Computed values

Within r2SCAN meta-GGA, Ir3PaPd2Th2 [Cmcm, orthorhombic] is found to have a net spin moment of 0.00 Bohr magnetons per atom.